crystal  symmetry  system  method  bulk modulus B [GPa]
CsRb<sub>3</sub>Gd<sub>4</sub>S<sub>8</sub>  R-3m, No. 166  -  HSE06  43
V<sub>5</sub>ReRu<sub>4</sub>  P4/mmm, No. 123  -  MACE-MPA-0 (machine-learned potential)  232
Ti<sub>3</sub>Pb  I4/mmm, No. 139  -  PET-OMAD-S (machine-learned potential)  109
Cu<sub>4</sub>TiPbS<sub>4</sub>Se<sub>2</sub>  Cm, No. 8  -  PET-MAD-S 1.6 (machine-learned potential)  67
La<sub>2</sub>CoIn<sub>8</sub>  P4/mmm, No. 123  -  PBEsol  67
Tl<sub>2</sub>ZnSnSe<sub>4</sub>  I-42m, No. 121  -  r2SCAN  29
Ti<sub>5</sub>WCo<sub>4</sub>  P4/mmm, No. 123  at 4 GPa  MACE-MPA-0 (machine-learned potential)  191
KMn2H7  Cmmm  -  PBEsol  55
AuVS2  R-3m  -  PET-MAD-S 1.6 (machine-learned potential)  96
Ni<sub>2</sub>PdIn<sub>2</sub>  P3m1, No. 156  -  PET-OMat-S (machine-learned potential)  106
In<sub>4</sub>AlAs<sub>2</sub>Sb<sub>3</sub>  Imm2, No. 44  -  PET-MAD-S 1.6 (machine-learned potential)  49
Cd<sub>3</sub>HgS<sub>2</sub>Te<sub>2</sub>  R3m, No. 160  -  Stillinger-Weber (force field)  48
SrTa<sub>7</sub>O<sub>9</sub>  P4/mmm, No. 123  -  r2SCAN  237
Cu4Si  I4/m  -  PBEsol  168
Ni<sub>5</sub>Au<sub>3</sub>  Cmmm, No. 65  -  EAM (force field)  132
ordered InP<sub>0.5</sub>As<sub>0.5</sub>  R-3m, No. 166  -  PBEsol  55
AlO  Imm2  on the lattice of GaO  r2SCAN  92
Al<sub>5</sub>P<sub>2</sub>AsSb<sub>2</sub>  Cm, No. 8  -  PET-OMAD-S (machine-learned potential)  65
1T-VSeS  -  -  rev-vdW-DF2  47
Ta<sub>2</sub>Nb<sub>7</sub>  C2/m, No. 12  -  PBEsol  187
SrTaSbO6  P312  -  MACE-MPA-0 (machine-learned potential)  82
V<sub>4</sub>Pd  Fmmm, No. 69  -  MEAM (force field)  170
Cd<sub>3</sub>Zn<sub>3</sub>S<sub>2</sub>Te<sub>4</sub>  P3m1, No. 156  -  Stillinger-Weber (force field)  55
Cs<sub>4</sub>MgCdSn<sub>2</sub>  Cm, No. 8  -  PET-OMAD-S (machine-learned potential)  11
Hf<sub>3</sub>NbFe<sub>4</sub>  P4/mmm, No. 123  -  SevenNet-l3i5 (machine-learned potential)  186
FeAgCu2  I-4m2  -  PBEsol  153
Ba<sub>2</sub>AsTaO<sub>6</sub>  Fm-3m, No. 225  -  MACE-MPA-0 (machine-learned potential)  140
HfTaMn2  I41/amd  -  PET-OMat-S (machine-learned potential)  184
CsAuHgSe<sub>2</sub>  Cmme, No. 67  -  r2SCAN  18
CaSiCl<sub>6</sub>  R-3, No. 148  -  PET-MAD-S 1.6 (machine-learned potential)  28
Sc<sub>3</sub>SnN<sub>2</sub>  P6<sub>3</sub>/mmc, No. 194  -  r2SCAN  138
Nb<sub>8</sub>Pb  I4/mmm, No. 139  -  r2SCAN  160